First-principles data

Q: What does r2SCAN with spin–orbit coupling give for Ba₂MgCl₆ (P2₁/c)?
A: The SOC-induced valence-band spin splitting is 0.00 meV, the valence-band linear Rashba/Dresselhaus spin-splitting coefficient is 0.00 eV Å, the conduction-band spin splitting is 0.00 meV and the CB spin-splitting coefficient α is 0.00 eV Å.

Task: estimate the r2SCAN with spin–orbit coupling result for BaAl2Te4 (I422).
Answer: SOC-induced valence-band spin splitting 0.00 meV, valence-band linear Rashba/Dresselhaus spin-splitting coefficient 0.09 eV Å and conduction-band spin splitting 0.00 meV

Q: What does r2SCAN with spin–orbit coupling give for indium sulfide iodide (P2₁/c)?
A: The SOC-induced valence-band spin splitting is 0.00 meV, the valence-band linear Rashba/Dresselhaus spin-splitting coefficient is 0.00 eV Å, the conduction-band spin splitting is 0.00 meV and the CB spin-splitting coefficient α is 0.00 eV Å.

Task: estimate the r2SCAN with spin–orbit coupling result for C₉H₁₂O₄ (P1̄).
Answer: SOC-induced valence-band spin splitting 0.00 meV, valence-band linear Rashba/Dresselhaus spin-splitting coefficient 0.00 eV Å, conduction-band spin splitting 0.00 meV and CB spin-splitting coefficient α 0.00 eV Å

Task: estimate the r2SCAN with spin–orbit coupling result for Tl₃As₂Br₉ (Cm).
Answer: SOC-induced valence-band spin splitting 34 meV, conduction-band spin splitting 0.00 meV and CB spin-splitting coefficient α 0.06 eV Å

Task: estimate the r2SCAN with spin–orbit coupling result for TlHfS₂Cl (P2₁/m).
Answer: SOC-induced valence-band spin splitting 0.00 meV, valence-band linear Rashba/Dresselhaus spin-splitting coefficient 0.00 eV Å, conduction-band spin splitting 0.00 meV and CB spin-splitting coefficient α 0.00 eV Å

Task: estimate the r2SCAN with spin–orbit coupling result for CdP2O6 (P212121).
Answer: SOC-induced valence-band spin splitting 1 meV and conduction-band spin splitting 0.00 meV

Task: estimate the r2SCAN with spin–orbit coupling result for C₅H₄CuNS (C2/c).
Answer: SOC-induced valence-band spin splitting 0.00 meV, valence-band linear Rashba/Dresselhaus spin-splitting coefficient 0.00 eV Å, conduction-band spin splitting 0.00 meV and CB spin-splitting coefficient α 0.00 eV Å

Task: estimate the r2SCAN with spin–orbit coupling result for Tl2InSbCl6 (R3).
Answer: SOC-induced valence-band spin splitting 11 meV, valence-band linear Rashba/Dresselhaus spin-splitting coefficient 0.17 eV Å and conduction-band spin splitting 33 meV

Q: What does r2SCAN with spin–orbit coupling give for K₄BiH (Cmcm)?
A: The SOC-induced valence-band spin splitting is 0.00 meV, the valence-band linear Rashba/Dresselhaus spin-splitting coefficient is 0.00 eV Å, the conduction-band spin splitting is 0.00 meV and the CB spin-splitting coefficient α is 0.00 eV Å.

Task: estimate the r2SCAN with spin–orbit coupling result for cadmium diarsenide (P2₁/c).
Answer: SOC-induced valence-band spin splitting 0.00 meV, valence-band linear Rashba/Dresselhaus spin-splitting coefficient 0.00 eV Å, conduction-band spin splitting 0.00 meV and CB spin-splitting coefficient α 0.00 eV Å

Task: estimate the r2SCAN with spin–orbit coupling result for CdZnS₂ (P4̄m2).
Answer: SOC-induced valence-band spin splitting 0.00 meV and conduction-band spin splitting 0.00 meV